Within AM05, rock salt calcium oxide is found to have a maximum zone-centre vibrational frequency of the computational cell of 383.0 1/cm.
monoclinic Ag2LiAsTe2Se2 [C2] was studied in DFT-PBEsol, where its maximum zone-centre vibrational frequency of the computational cell equals 416.5 1/cm and its energy relative to the composition-weighted average of Ag2LiAsSe4 and Ag2LiAsTe4 in their I-4 forms equals 6.207 meV/atom.
Within MACE-MPA-0 (machine-learned potential), tetragonal BaCa4Cd [P4/mmm] is found to have a maximum zone-centre vibrational frequency of the computational cell of 146.9 1/cm.
rhombohedral SrCa3N2F2 [R-3m] was studied in DFT-r2SCAN, where its maximum zone-centre vibrational frequency of the computational cell equals 518.1 1/cm and its energy relative to the composition-weighted average of Sr2NF and Ca2NF in their Fd-3m forms equals 23.42 meV/atom.
Within DFT-r2SCAN, orthorhombic Lu2S2Te [Immm] is found to have a maximum zone-centre vibrational frequency of the computational cell of 330.3 1/cm.
CsRb3C4N4 [Fmm2] was studied in MACE-MPA-0 (machine-learned potential), where its maximum zone-centre vibrational frequency of the computational cell equals 2133 1/cm and its energy relative to the composition-weighted average of RbCN and CsCN in their Pmmn forms equals 3.993 meV/atom.
Within DFT-r2SCAN, orthorhombic mercury selenide [Cmc21] is found to have a maximum zone-centre vibrational frequency of the computational cell of 174.4 1/cm.
rhombohedral CaZrN2 [R-3m] was studied in DFT-PBEsol, where its maximum zone-centre vibrational frequency of the computational cell equals 603.2 1/cm.
Within DFT-r2SCAN, monoclinic Cs2H2SeS [Pm] is found to have a maximum zone-centre vibrational frequency of the computational cell of 2659 1/cm and an energy relative to the composition-weighted average of CsHS and CsHSe in their P21/m forms of 2.938 meV/atom.
Within DFT-r2SCAN, monoclinic BaCa2I5Br [Cm] is found to have a maximum zone-centre vibrational frequency of the computational cell of 190.8 1/cm and an energy relative to the composition-weighted average of BaCa2Br6 and BaCa2I6 in their P-31m forms of 1.808 meV/atom.
Within DFT-r2SCAN, tetragonal CuAgIn2S4 [I-4] is found to have a maximum zone-centre vibrational frequency of the computational cell of 319.2 1/cm and an energy relative to the composition-weighted average of CuInS2 and AgInS2 in their I-42d forms of 6.040 meV/atom.
monoclinic Y4SeS3Te2 [C2] was studied in DFT-HSE06, where its maximum zone-centre vibrational frequency of the computational cell equals 315.9 1/cm and its energy relative to the composition-weighted average of Y2Se2Te and Y2S2Te in their Immm forms equals 4.483 meV/atom.
cubic VInF3 [Pm-3m] (-3% biaxial strain in the (111) plane) was studied in PET-OMat-S (machine-learned potential), where its maximum zone-centre vibrational frequency of the computational cell equals 484.1 1/cm, its strain energy equals 7.625 meV/atom and its avg. in-plane stress (+ = tension) equals -2.642 GPa.
Within SevenNet-0 (machine-learned potential), rhombohedral CdRh2In [R-3m] (on the lattice of MnRh2In) is found to have a maximum zone-centre vibrational frequency of the computational cell of 196.1 1/cm.
Within r2SCAN+D3(BJ), monoclinic MgAlBF8 [Cm] is found to have a maximum zone-centre vibrational frequency of the computational cell of 1167 1/cm.
orthorhombic ordered In0.5Ga0.5P [Cmmm] was studied in DFT-PBEsol, where its maximum zone-centre vibrational frequency of the computational cell equals 374.7 1/cm and its energy relative to the composition-weighted average of GaP and InP in their P42/mnm forms equals 15.00 meV/atom.
Cu2ScAlCl8 [C2] was studied in r2SCAN+D3(BJ), where its maximum zone-centre vibrational frequency of the computational cell equals 484.7 1/cm and its energy relative to the composition-weighted average of CuScCl4 and CuAlCl4 in their I-4 forms equals 1.168 meV/atom.
Within DFT-HSE06, InAl2PSb2 [Imm2] is found to have a maximum zone-centre vibrational frequency of the computational cell of 425.5 1/cm.
In2AlGaN3As [Pm] was studied in PET-OMAD-S (machine-learned potential), where its maximum zone-centre vibrational frequency of the computational cell equals 631.2 1/cm and its energy relative to the composition-weighted average of In2Al2N3As and In2Ga2N3As in their Pm forms equals -4.004 meV/atom.
monoclinic Bi2SeTe2 [C2/m] was studied in r2SCAN+D3(BJ), where its maximum zone-centre vibrational frequency of the computational cell equals 155.3 1/cm.
Within DFT (LDA), rhombohedral ordered Sn0.5Ge1.5O3 [R3] is found to have a maximum zone-centre vibrational frequency of the computational cell of 644.8 1/cm and an energy relative to the composition-weighted average of Sn2O3 and Ge2O3 in their R-3 forms of 73.81 meV/atom.
Within SevenNet-0 (machine-learned potential), orthorhombic Hf2O [Pnnm] is found to have a maximum zone-centre vibrational frequency of the computational cell of 333.7 1/cm.
Within DFT-PBEsol, 2H-gallium arsenide is found to have a maximum zone-centre vibrational frequency of the computational cell of 264.2 1/cm.
Within DFT-HSE06, trigonal Fe2PdAl3 [P-3m1] (remark: doubtful: a missing or small moment may come from starting with too little spin, or none) is found to have a maximum zone-centre vibrational frequency of the computational cell of 375.1 1/cm.